Simulation summary

With r2SCAN-D4//ωB97X-D3(BJ), we obtain for the gas-phase dissociation Rh(hfac)(cod) → Rh(cod) + hfac (cod: 1,5-cyclooctadiene, hfac: hexafluoroacetylacetonato) (remark: not checked against measurements) a bond strength (BDE, 0 K) of 4.84 eV.

With B2GP-PLYP-D3(BJ)//ωB97X-D3(BJ), we obtain for the reaction SbOF3(g) → SbF3(g) + O(g) (remark: not checked against measurements) a bond strength (BDE, 0 K) of 1.89 eV.

With CCSD(T)//ωB97X-D3(BJ), we obtain for the gas-phase dissociation Zn(MeCp) → Zn + MeCp (remark: not checked against measurements) a bond strength (BDE, 0 K) of 0.86 eV.

With ωB97M-V//ωB97X-D3(BJ), we obtain for the gas-phase dissociation RuCl2(CO) → RuCl(CO) + Cl (remark: not checked against measurements; a ground state's spin is unsure) a bond strength (BDE, 0 K) of 3.41 eV.

With CCSD(T)//ωB97X-D3(BJ), we obtain for the gas-phase dissociation InH2(tBu) → InH(tBu) + H (remark: not checked against measurements) a bond strength (BDE, 0 K) of 2.95 eV.

Calculations on the gas-phase dissociation (SiMeCl2)2 → SiMeCl2 + SiMeCl2 (parent molecule: 1,1,2,2-tetrachloro-1,2-dimethyldisilane) with B2GP-PLYP-D3(BJ)//ωB97X-D3(BJ) (remark: not checked against measurements) yield a bond strength (BDE, 0 K) of 3.37 eV.

With CCSD(T)//ωB97X-D3(BJ), we obtain for the reaction RhI(CO)2(g) → Rh(CO)2(g) + I(g) (remark: not checked against measurements) a bond strength (BDE, 0 K) of 2.69 eV.

Calculations on the gas-phase dissociation Ni(CO)2(NMe3) → Ni(CO)2 + NMe3 with B2GP-PLYP-D3(BJ)//ωB97X-D3(BJ) (remark: not checked against measurements) yield a bond strength (BDE, 0 K) of 1.39 eV.

With ωB97M-V//ωB97X-D3(BJ), we obtain for the reaction InO2(g) → InO(g) + O(g) (remark: not checked against measurements) a bond strength (BDE, 0 K) of 2.24 eV.

With B2GP-PLYP-D3(BJ)//ωB97X-D3(BJ), we obtain for the gas-phase dissociation TiCl3(StBu) → TiCl3 + StBu (remark: not checked against measurements) a bond strength (BDE, 0 K) of 3.06 eV.

With B2GP-PLYP-D3(BJ)//ωB97X-D3(BJ), we obtain for the gas-phase dissociation Al(iPr)3 → Al(iPr)2 + iPr (remark: not checked against measurements) a bond strength (BDE, 0 K) of 2.96 eV.

With PBE0-D3(BJ)//ωB97X-D3(BJ), we obtain for the reaction GaOI(g) → GaI(g) + O(g) (remark: not checked against measurements) a bond strength (BDE, 0 K) of 3.08 eV.

Calculations on the gas-phase dissociation As(NMe2) → As + NMe2 with B2GP-PLYP-D3(BJ)//ωB97X-D3(BJ) (remark: not checked against measurements; a ground state's spin is unsure) yield a bond strength (BDE, 0 K) of 2.22 eV.

With PBE0-D3(BJ)//ωB97X-D3(BJ), we obtain for the gas-phase dissociation AlMe → Al + CH3 (remark: not checked against measurements) a bond strength (BDE, 0 K) of 2.94 eV.

With PBE0-D3(BJ)//ωB97X-D3(BJ), we obtain for the gas-phase dissociation MoCl(CO)4 → MoCl(CO)3 + CO (remark: not checked against measurements) a bond strength (BDE, 0 K) of 1.13 eV.

With B2GP-PLYP-D3(BJ)//ωB97X-D3(BJ), we obtain for the gas-phase dissociation MgCl(OiPr) → MgCl + OiPr (remark: not checked against measurements) a bond strength (BDE, 0 K) of 4.11 eV.

Calculations on the gas-phase dissociation B(O)Me → BMe + O with r2SCAN-D4//ωB97X-D3(BJ) (remark: not checked against measurements) yield a bond strength (BDE, 0 K) of 9.45 eV.

With r2SCAN-D4//ωB97X-D3(BJ), we obtain for the reaction TaOBr2(g) → TaOBr(g) + Br(g) (remark: not checked against measurements; a ground state's spin is unsure) a bond strength (BDE, 0 K) of 4.65 eV.

Calculations on the reaction TaOF3(g) → TaOF2(g) + F(g) with ωB97M-V//ωB97X-D3(BJ) (remark: not checked against measurements) yield a bond strength (BDE, 0 K) of 6.53 eV.

Calculations on the gas-phase dissociation CHF2CN → CHFCN + F (parent molecule: difluoroacetonitrile) with B2GP-PLYP-D3(BJ)//ωB97X-D3(BJ) (remark: not checked against measurements) yield a bond strength (BDE, 0 K) of 4.50 eV.

With PBE0-D3(BJ)//ωB97X-D3(BJ), we obtain for the gas-phase dissociation MoF4(NH2) → MoF4 + NH2 (remark: not checked against measurements) a bond strength (BDE, 0 K) of 2.94 eV.

With ωB97M-V//ωB97X-D3(BJ), we obtain for cleavage of the HfCl4–C2H4 bond in gas-phase HfCl4(C2H4) (remark: not checked against measurements) a bond strength (BDE, 0 K) of 0.21 eV.

Calculations on the gas-phase dissociation Al(NCO)2 → Al(NCO) + NCO with B2GP-PLYP-D3(BJ)//ωB97X-D3(BJ) (remark: not checked against measurements) yield a bond strength (BDE, 0 K) of 3.37 eV.

Calculations on the reaction BClI2(g) → BClI(g) + I(g) with r2SCAN-D4//ωB97X-D3(BJ) (remark: not checked against measurements) yield a bond strength (BDE, 0 K) of 3.24 eV.

With CCSD(T)//ωB97X-D3(BJ), we obtain for the gas-phase dissociation ZrF(OH)3 → ZrF(OH)2 + OH (remark: not checked against measurements) a bond strength (BDE, 0 K) of 5.48 eV.

With PBE0-D3(BJ)//ωB97X-D3(BJ), we obtain for the gas-phase dissociation GaMe2(O2CH) → GaMe(O2CH) + CH3 (remark: not checked against measurements) a bond strength (BDE, 0 K) of 3.24 eV.

Calculations on the gas-phase dissociation AlCl2(OEt) → AlCl2 + OEt with CCSD(T)//ωB97X-D3(BJ) (remark: not checked against measurements; a structure keeps a stray imaginary mode) yield a bond strength (BDE, 0 K) of 4.93 eV.

Calculations on the reaction POF3(g) → POF2(g) + F(g) with CCSD(T)//ωB97X-D3(BJ) (remark: not checked against measurements) yield a bond strength (BDE, 0 K) of 6.13 eV.

With B2GP-PLYP-D3(BJ)//ωB97X-D3(BJ), we obtain for the gas-phase dissociation MeNH2 → CH3 + NH2 (parent molecule: methylamine) (remark: not checked against measurements) a bond strength (BDE, 0 K) of 3.46 eV.

Calculations on the gas-phase dissociation NiF(dmap) → Ni(dmap) + F (dmap: 1-dimethylamino-2-propoxo) with B2GP-PLYP-D3(BJ)//ωB97X-D3(BJ) (remark: not checked against measurements; spin-contaminated; an electronic state is unsure) yield a bond strength (BDE, 0 K) of 5.93 eV.

Calculations on the S + H dissociation channel of the isolated SH molecule with PBE0-D3(BJ)//ωB97X-D3(BJ) (remark: not checked against measurements) yield a bond strength (BDE, 0 K) of 3.60 eV.

With r2SCAN-D4//ωB97X-D3(BJ), we obtain for the gas-phase dissociation InCl2(OSiMe3) → InCl2 + OSiMe3 (remark: not checked against measurements) a bond strength (BDE, 0 K) of 3.46 eV.